Compound	Space group	System	Theory	Result	measured
hexagonal close-packed Pd	-	-	SevenNet-l3i5 (machine-learned potential)	lowest zone-centre optic mode frequency (negative when imaginary) 83.56 cm-1	-
CaTiO$_{2}$S	P3m1	-	MACE-MPA-0 (machine-learned potential)	lowest zone-centre optic mode frequency (negative when imaginary) 141.3 cm-1	-
BiAuPdSn	P3m1	-	GGA-PBEsol	lowest zone-centre optic mode frequency (negative when imaginary) 69.77 cm-1	-
wurtzite GaSb	P63mc	-	GGA-PBEsol	lowest zone-centre optic mode frequency (negative when imaginary) 38.04 cm-1	-
LaScAl$_{2}$O$_{6}$	R32	-	SevenNet-l3i5+D3(BJ) (machine-learned potential)	lowest zone-centre optic mode frequency (negative when imaginary) -194.2 cm-1	-
Pb2TiSnO6	P4/mmm	-	GGA-PBEsol	lowest zone-centre optic mode frequency (negative when imaginary) -160.5 cm-1	-
Al5GaN6	P4/mmm	-	PET-OMAD-S (machine-learned potential)	lowest zone-centre optic mode frequency (negative when imaginary) 154.5 cm-1	-
ordered Mg$_{0.25}$Zn$_{0.75}$S$_{0.5}$Se$_{0.5}$	P3m1	-	r²SCAN	lowest zone-centre optic mode frequency (negative when imaginary) 45.84 cm-1	-
CuAu-I ordered InGaAs2	P-4m2	+3% uniaxial strain along [110]	GGA-PBE	lowest zone-centre optic mode frequency (negative when imaginary) 59.31 cm-1	-
Sr$_{2}$CaMoO$_{6}$	Fm-3m	P = 4.5 GPa	GGA-PBE	lowest zone-centre optic mode frequency (negative when imaginary) -191.0 cm-1	-
TiAl	P-6m2	(0001) biaxial strain, ε$_{∥}$ = +2%, ε$_{⊥}$ = 0	EAM (force field)	lowest zone-centre optic mode frequency (negative when imaginary) 165.7 cm-1	-
Si$_{3}$H	-	2D sheet	PET-MAD-S 1.6 (machine-learned potential)	lowest zone-centre optic mode frequency (negative when imaginary) 70.38 cm-1	-
Gd$_{2}$O$_{2}$Se	P-3m1	under uniaxial strain of -0.75% in the [0001] direction	GGA-PBEsol	lowest zone-centre optic mode frequency (negative when imaginary) 104.0 cm-1	-
InSbCl$_{3}$I$_{3}$	P3	-	MACE-MPA-0+D3(BJ) (machine-learned potential)	lowest zone-centre optic mode frequency (negative when imaginary) 39.98 cm-1	-
tetragonal PdNa₂I₆	I4/mmm, No. 139	-	GGA-PBE	lowest zone-centre optic mode frequency (negative when imaginary) -74.33 cm-1	-
ordered In$_{0.5}$Ga$_{0.5}$P$_{0.5}$Sb$_{0.5}$	P3m1	ε$_{biax}$ = -2.4% in the (0001) plane	MACE-MPA-0+D3(BJ) (machine-learned potential)	lowest zone-centre optic mode frequency (negative when imaginary) 50.49 cm-1	-
Ta2VSi6	C222	-	MACE-MPA-0 (machine-learned potential)	lowest zone-centre optic mode frequency (negative when imaginary) 132.5 cm-1	-
Cd2GaIn3O8	R-3m	-	GGA-PBEsol	lowest zone-centre optic mode frequency (negative when imaginary) 84.51 cm-1	-
hexagonal Na$_{3}$Sb	P6$_{3}$/mmc	-	GGA-PBE	lowest zone-centre optic mode frequency (negative when imaginary) 51.25 cm-1	-
Mg$_{2}$FeH$_{6}$	Fm-3m	-	GGA-PBE	lowest zone-centre optic mode frequency (negative when imaginary) 208.0 cm-1	-
NaSb	P4/mmm	-	GGA-PBEsol	lowest zone-centre optic mode frequency (negative when imaginary) 117.1 cm-1	-
CoFe3B4	Pm	-	MACE-MPA-0 (machine-learned potential)	lowest zone-centre optic mode frequency (negative when imaginary) 176.5 cm-1	-
Fe$_{2}$Pd	I4/mmm	-	MACE-MPA-0 (machine-learned potential)	lowest zone-centre optic mode frequency (negative when imaginary) 124.6 cm-1	-
WMo$_{2}$	P-3m1	+3% axial strain along [0001] at fixed cross-section	PET-OMat-S (machine-learned potential)	lowest zone-centre optic mode frequency (negative when imaginary) 174.4 cm-1	-
ordered Al$_{0.75}$In$_{0.25}$	Pm-3m	(111) biaxial strain, ε$_{∥}$ = +1.5%, ε$_{⊥}$ = 0	LDA	lowest zone-centre optic mode frequency (negative when imaginary) 68.76 cm-1	-
B1 HfN	-	under uniaxial strain of -2% in the [001] direction	RPBE	lowest zone-centre optic mode frequency (negative when imaginary) 468.5 cm-1	-
RuNbO4	I-4m2	-	MACE-MPA-0 (machine-learned potential)	lowest zone-centre optic mode frequency (negative when imaginary) -67.14 cm-1	-
TiO$_{2}$	Fd-3m	P = 1.5 GPa	GGA-PBE	lowest zone-centre optic mode frequency (negative when imaginary) -67.17 cm-1; ⟨ε$_{∞}$⟩ 3.209; zero-frequency electronic refractive index (directional average) 1.791; Δn (n$_{e}$ − n$_{o}$) 0.000	TiO2 (phase not stated) at ambient pressure: refractive index = 2.58, size of the birefringence = 0.287 (single crystal); TiO2 (rutile, P42/mnm) at ambient pressure: electronic permittivity = 7
CeNi$_{4}$Cd	F-43m	under uniaxial strain of +0.75% in the [001] direction	GGA-PBE	lowest zone-centre optic mode frequency (negative when imaginary) 106.0 cm-1	-
ordered Hg$_{0.5}$Zn$_{0.5}$Se	P3m1	under uniaxial strain of +1% in the [0001] direction	GGA-PBEsol	lowest zone-centre optic mode frequency (negative when imaginary) 29.56 cm-1	-
InGaSb2	P3m1	-1.5% uniaxial strain along [1-100]	GGA-PBE	lowest zone-centre optic mode frequency (negative when imaginary) 31.49 cm-1	-
Gd$_{2}$O$_{2}$S	I4/mmm	-	MACE-MPA-0+D3(BJ) (machine-learned potential)	lowest zone-centre optic mode frequency (negative when imaginary) 85.86 cm-1	-